First-principles data

In16ZnCd7Br32 [#12]; HSEsol; theoretical band gap 2.51 eV
Ta17PdLi18O36 [#156]; r²SCAN; shear modulus 91 GPa; Young's modulus 231 GPa
Heusler AlHfRh2; r²SCAN (remark: the magnetic order is undecided); net magnetic moment 0.07 μB per atom
KNbWO6 [Ima2]; r²SCAN; formation energy -2.60 eV per atom
Co5MnTi2B2 [#127]; r²SCAN; net magnetic moment 0.54 μB per atom
CoMnB [#69]; r²SCAN; volume 9.1 Å³ per atom
Ba3FeSbO7 [Cmcm]; r2SCAN+U; density 6.55 g/cm³; energy above competing phases -32 meV/atom
Sn3Ti2O10 [#113]; the study of doping limits (r2SCAN+rVV10, against HSE06's band edges); p-type doping limit above the valence-band top 1.54 eV
Mg2Pt [Fd-3m]; r²SCAN; net magnetic moment 0.00 μB per atom
ScTi2VC4 [Cmmm]; r²SCAN; theoretical band gap 0.00 eV
GaFe8 [#139]; r²SCAN; net magnetic moment 2.32 μB per atom
Ni16Mn6Si7 G-phase(110) surface; r²SCAN; adsorption energy of H by r2SCAN -0.94 eV; adsorption energy of O by r2SCAN -0.65 eV; adsorption energy of H less that of O by r2SCAN -0.28 eV
Ti4BN2 [#63]; r²SCAN; elongation of the equilibrium shape 1.09; flatness of the equilibrium shape 1.05; share of the equilibrium shape on its main form of face 51 %; mean surface energy of the equilibrium shape 2.308 J/m²; formation energy of a 5 nm particle -1.223 eV per atom; sphericity of the equilibrium shape 0.89
Ti2Ni-type CoHf2; r²SCAN; theoretical band gap 0.00 eV [experimental value: band gap = 0 eV (E9_3, a metal, no gap)]
Ga2Ag2Se3S [#5]; r2SCANh; theoretical band gap 1.69 eV
ScCuSrTe3 [#63]; HSE06; theoretical least direct gap 1.24 eV
CrCa4N4 [#62]; r²SCAN; net magnetic moment 0.00 μB per atom
LaPd3Pt2 [Cmmm]; r²SCAN; density 12.70 g/cm³; energy above competing phases -3 meV/atom; cohesive energy 5.32 eV/atom; states at Fermi level 0.77 per eV per atom
Sn4FeMn(110) surface [#97]; r²SCAN (remark: on the second side of (110), C next to Mn, H to Fe and Mn); barrier to splitting gaseous CH4 in r2SCAN 1.497 eV; energy of CH4's fragments side by side in r2SCAN 0.97 eV; transition-state energy for splitting CH4 in r2SCAN 1.50 eV
Ni7B3 [P63mc], (30-31) surface, no spin; r²SCAN; surface energy 2.58 J/m²
AgCu4Sc5 [#123]; r2SCAN+rVV10; density 5.62 g/cm³; energy above competing phases 2 meV/atom; cohesive energy 4.34 eV/atom; states at Fermi level 0.63 per eV per atom
MgBeSn2As4 [I-42m]; r2SCAN+rVV10; mean surface energy of the equilibrium shape 0.89 J/m²; share of the equilibrium shape on its main form of face 51 %; flatness of the equilibrium shape 1.055; elongation of the equilibrium shape 1; sphericity of the equilibrium shape 0.96; formation energy of a 5 nm particle -0.142 eV per atom
Sr3B2S6 [#15]; r2SCANh; net magnetic moment 0.00 μB per atom
AlNbZr2B8 [#191]; r²SCAN; formation energy -0.71 eV per atom